Simulation summary

Task: estimate the TM result for the (001) facet of aluminum selenide (Al5Se8) (F-43m, no. 216) (5.2 Å slab).
Answer: work function 5.76 eV

Q: What does HSE give for the (010) facet of Ba-Zn-In compound BaZnIn (C2/m, no. 12) (7.5 Å slab)?
A: The work function is 2.93 eV.

Q: What does LDA give for the (010) facet of Nb-Ru-Ni-Al compound NbRu2NiAl2 (Amm2, no. 38) (8.4 Å slab)?
A: The work function is 4.87 eV.

Task: estimate the AM05 result for the (010) surface of RuBiSb (P21/c) (13.6 Å film) (remark: doubtful).
Answer: work function 4.29 eV

Task: estimate the r²SCAN result for the (010) surface of TiRu6Al5 (Cmmm) (6.3 Å film).
Answer: work function 4.70 eV

Q: What does GGA-PBEsol give for the (010) facet of Sr-Pt-Zn compound Sr2PtZn (Amm2, no. 38) (4.4 Å slab)?
A: The work function is 2.55 eV.

Q: What does r²SCAN give for the (001) facet of GeNiSiY (Cmcm, no. 63) (8.0 Å slab)?
A: The work function is 4.17 eV.

In the lab, Mo2C (phase not stated) shows a work function of 4.74 eV.
Q: What does r²SCAN+SOC give for the (110) facet of molybdenum carbide (Mo2C) (Pbcn, no. 60) (3.7 Å slab)?
A: The work function is 3.51 eV.

Q: What does r²SCAN give for the (010) facet of titanium cobalt silicide (TiCoSi) (P21/m, no. 11) (5.5 Å slab)?
A: The work function is 4.54 eV.

Q: What does r²SCAN give for a (110) film of Rb3Bi (about 10 Å thick, with Na for the outermost Rb) (remark: doubtful)?
A: The work function is 3.08 eV.

Task: estimate the r²SCAN result for the (110) facet of Ru-Fe-Ir compound RuFeIr4 (Pmmm, no. 47) (6.5 Å slab).
Answer: work function 5.23 eV

Task: estimate the r²SCAN result for the (100) facet of calcium iron cobalt carbide (CaFeCoC2) (I-4m2, no. 119) (10.2 Å slab).
Answer: work function 4.21 eV

Q: What does HSE give for a (100) surface slab of Au-Cu-In compound AuCu2In4 (thickness t ≈ 11 Å (ordered-cell indices))?
A: The work function is 4.18 eV.

Q: What does SOGGA give for Ge(Sb) in a sheet of SbScSe3 (1/4 substitution) (remark: doubtful)?
A: The work function is 5.56 eV.

Task: estimate the GGA-PBEsol result for a (100) surface slab of iridium boride (IrB) (t ≈ 8 Å, outermost Ir atoms replaced with Co).
Answer: work function 5.13 eV

Q: What does GGA-PBEsol give for the (110) facet of titanium ruthenium phosphide (TiRu3P2) (Pmc21, no. 26) (9.8 Å slab)?
A: The work function is 4.24 eV.

Task: estimate the LDA result for the (100) surface of BaIrGe (P4/nmm) (8.4 Å film).
Answer: work function 2.17 eV

Q: What does GGA-PBEsol give for a (010) film of CaNiAl (about 8 Å thick (on the ordered crystal's own axes), with Pd for the outermost Ni)?
A: The work function is 3.20 eV.

Q: What does GGA-PBEsol give for the (11-20) facet of Sr-Ga compound SrGa5 (P6/mmm, no. 191) (9.1 Å slab)?
A: The work function is 3.46 eV.

Q: What does r²SCAN+SOC give for the (110) surface of MoRu2Al (P4/mmm) (6.3 Å film)?
A: The work function is 4.80 eV.

Task: estimate the r²SCAN+SOC result for the (10-10) facet of PoTi (P63/mmc, no. 194) (12.9 Å slab).
Answer: work function 3.84 eV

Task: estimate the HSE result for the (11-20) facet of Ba-Ag-Zn compound BaAgZn2 (R3m, no. 160) (6.7 Å slab).
Answer: work function 2.36 eV

Task: estimate the GGA-PBEsol result for a (11-20) surface slab of AsBaGe (t ≈ 9 Å, outermost As atoms replaced with Al).
Answer: work function 3.36 eV

Q: What does HSE give for the (11-20) facet of Sr-Pt-Al compound SrPtAl2 (R-3m, no. 166) (6.5 Å slab)?
A: The work function is 3.74 eV.

Task: estimate the HSE result for the (11-20) facet of Ni-Cu-Al compound Ni2CuAl2 (R3m, no. 160) (8.0 Å slab).
Answer: work function 4.33 eV

Task: estimate the r²SCAN result for a (100) surface slab of W-Co-Ni compound WCo2Ni (approximately 9 Å in thickness, {110}-oriented in the parent tetragonal frame, iron in place of the outermost cobalt) (remark: doubtful).
Answer: work function 4.84 eV

Q: What does OFR2 give for the (10-10) facet of Sc-Ir-Ga compound Sc2Ir3Ga (P-3m1, no. 164) (11.5 Å slab)?
A: The work function is 3.95 eV.

Q: What does BEEF-vdW give for the (110) facet of Ir-Cu-Zn compound Ir2CuZn (P4mm, no. 99) (7.7 Å slab)?
A: The work function is 5.18 eV.

Q: What does GGA-PBEsol give for Sn substituting for V in a sheet of PtV2S6 (1 in 6) (remark: doubtful)?
A: The work function is 5.73 eV.

Task: estimate the HSE result for the (11-20) facet of hafnium nitride (Hf3N) (P6322, no. 182) (13.8 Å slab).
Answer: work function 3.34 eV

Task: estimate the r²SCAN result for the (100) facet of W-Pd compound WPd3 (Pmmn, no. 59) (9.0 Å slab).
Answer: work function 5.08 eV

Q: What does r²SCAN+SOC give for the (100) facet of molybdenum antimonide (Mo2Sb3) (C2/m, no. 12) (11.8 Å slab)?
A: The work function is 4.90 eV.